Calculated properties

When Mg7In2 (space group C2/m) (slab: large) is calculated with RPBE, the adsorption energy of atomic chlorine at the GGA-RPBE level is -1.75 eV, the adsorption energy of OH calculated with the RPBE functional is -1.56 eV and the RPBE adsorption energy of Cl relative to that of OH is -0.189 eV. When a PmAlSi(112) slab (space group #109) is calculated with RPBE, the adsorption energy of atomic chlorine at the GGA-RPBE level is -1.721 eV. When an IrO<sub>2</sub>(111) slab (space group #205) is calculated with RPBE, the adsorption energy of atomic chlorine at the GGA-RPBE level is -0.02 eV. We ran RPBE on a Ba<sub>2</sub>O(001) slab (space group #129) (slab: large) and found that its adsorption energy of atomic chlorine at the GGA-RPBE level is -2.51 eV.